crystal & symmetry & system & method & remark & result & experiment \\
\hline
HfTaNbSi6 & P2 & - & PBE+rVV10L & - & DOS near E$_{F}$ (about ±0.2 eV) 0.219 states/eV per atom & - \\
VNb2WC4 & Pmm2 & - & SCAN & - & DOS near E$_{F}$ (about ±0.2 eV) 0.627 states/eV per atom & - \\
RuCuAl4 & Cmmm & -1.5% biaxial strain in the (100) plane & optB88-vdW & - & DOS near E$_{F}$ (about ±0.2 eV) 0.374 states/eV per atom; strain energy 4.589 meV per atom; avg. in-plane stress (+ = tension) -3.513 GPa & - \\
CrMoN$_{2}$ & No. 123 & - & AM05 & - & DOS near E$_{F}$ (about ±0.2 eV) 0.734 states/eV per atom; avg. Fermi velocity v$_{F}$ 3.812 10⁵ m/s; electron spin polarization in an energy window around E$_{F}$ 13.61 %; largest on-site spin moment 2.208 μB & - \\
tetragonal FeTe & No. 129 & - & rSCAN & - & DOS near E$_{F}$ (about ±0.2 eV) 0.554 states/eV per atom; avg. Fermi velocity v$_{F}$ 4.014 10⁵ m/s; electron spin polarization in an energy window around E$_{F}$ 29.78 %; largest on-site spin moment 2.551 μB & ordered moment = 2 μB (for Fe, approximate value, slight excess Fe, neutron diffraction) \\
KLaPbNbO6 & F-43m & at 2.5 GPa & PBEsol & doubtful & DOS near E$_{F}$ (about ±0.2 eV) 0.336 states/eV per atom & - \\
GeBiGaSe4 & I-4m2 & on the lattice of GeBiSbSe4 & PBE & doubtful & DOS near E$_{F}$ (about ±0.2 eV) 0.193 states/eV per atom & - \\
ZrTi$_{4}$N$_{5}$ & No. 166 & +1.6% isotropic strain within the (0001) plane & LDA & - & DOS near E$_{F}$ (about ±0.2 eV) 0.394 states/eV per atom; strain energy 7.963 meV per atom; avg. in-plane stress (+ = tension) 8.379 GPa & - \\
VGe$_{2}$Sb & No. 160 & - & r2SCAN & - & DOS near E$_{F}$ (about ±0.2 eV) 0.757 states/eV per atom; avg. Fermi velocity v$_{F}$ 2.472 10⁵ m/s & - \\
LaRu$_{3}$Si$_{2}$ & No. 191 & - & PBE & - & DOS near E$_{F}$ (about ±0.2 eV) 0.870 states/eV per atom & - \\
La$_{3}$Si$_{2}$ & No. 127 & under an applied pressure of 4 GPa & RPBE & - & DOS near E$_{F}$ (about ±0.2 eV) 1.114 states/eV per atom & - \\
monoclinic Cr$_{3}$Se$_{4}$ & - & under uniaxial strain of +2% in the [010] direction & PBE & - & DOS near E$_{F}$ (about ±0.2 eV) 0.329 states/eV per atom; electron spin polarization in an energy window around E$_{F}$ 86.53 %; largest on-site spin moment 3.385 μB; strain energy 2.154 meV per atom; uniaxial stress σ (positive in tension) 1.761 GPa & unstrained Cr3Se4 (C2/m): ordered moment = 3 μB (for Cr, 4.2 K, Cr II site) \\
PdSnSb$_{2}$ & No. 160 & strained +2.25% in shear between [11$\bar{2}$0] and [1$\bar{1}$00] & PBEsol & - & DOS near E$_{F}$ (about ±0.2 eV) 0.408 states/eV per atom; avg. Fermi velocity v$_{F}$ 7.039 10⁵ m/s; strain energy 0.413 meV per atom; shear stress τ 0.205 GPa & - \\
BiVS$_{4}$ & No. 10 & under uniaxial strain of +1.5% in the [010] direction & LDA & doubtful: the average over energy may be far from the value at the Fermi level itself, and can even change the other way & DOS near E$_{F}$ (about ±0.2 eV) 0.365 states/eV per atom & - \\
rhombohedral TiBiSc2O6 & R32, no. 155 & - & PBE & doubtful & DOS near E$_{F}$ (about ±0.2 eV) 0.272 states/eV per atom; electron spin polarization in an energy window around E$_{F}$ 21.06 % & - \\
WGeSi & No. 107 & - & rVV10 & - & DOS near E$_{F}$ (about ±0.2 eV) 0.212 states/eV per atom; avg. Fermi velocity v$_{F}$ 4.578 10⁵ m/s & - \\